| crystal | space group | system | functional | remark | result |
|---|---|---|---|---|---|
| baddeleyite (zirconia) | - | Zr-site Ta, charge 0, spin 1/2, about C1 symmetry, nucleus: O with 1 Ta at 2.12 Å and 3 Zr at 2.16 to 2.27 Å, 2.12 Å from the atom with the most spin | PBEsol on HSE06 geometries | the sign means little, as η is near 1 | quadrupole coupling eQVzz/h of ¹⁷O 1.00 MHz |
| HfO2 | Pca21 | Sc on Hf's site next to interstitial H, charge -1, spin 1/2, about C1 symmetry, nucleus: O with 4 Hf at 2.11 to 2.27 Å, 2.7 Å from the atom with the most spin | r2SCAN on HSE06 geometries | this charge is never the stable one; the electron may be partly the host's own; the sign means little, as η is near 1 | quadrupole coupling eQVzz/h of ¹⁷O -1.15 MHz |
| HfZrO4 | Pc | Al on Hf's site next to La on Zr's site, polar orthorhombic phase, Hf and Zr in alternate (001) planes, charge -1, spin 1/2, about C1 symmetry, nucleus: O with 1 Al at 1.87 Å, 1 O at 2.11 Å, 1 Zr at 2.14 Å and 1 La at 2.50 Å, with the most spin | r2SCAN on HSE06 geometries | this charge is never the stable one | quadrupole coupling eQVzz/h of ¹⁷O -6.93 MHz; net spin on the atom (in its Voronoi cell) 0.466 electrons |